Calculated properties

We ran PBEsol on the (0001) surface plane of rhombohedral indium(III) sulfide (R-3c) (8.8 Å film) and found that its mean distance to the nearest neighbour is 2.572 Å, its distance between the film's outermost nuclei is 6.019 Å and its shortest distance between two atoms is 2.509 Å.
When the (11-20) surface plane of O3-type sodium chromium disulfide (R-3m) (3.5 Å film) is calculated with r2SCAN, the calculated band gap is 0.00 eV.
When a neutral Cu vacancy in PtCuSn2 (P-6m2) (32-atom cell) is calculated with PBEsol, the density of states within about 0.4 eV of the Fermi level is 0.393 states/eV per atom.
We ran SevenNet-l3i5 (machine-learned potential) on the point defect Ta_Sc× in rhombohedral ScTaC2 (R-3m) (28-atom cell, from the pure elements) and found that its formation energy is -0.12 eV.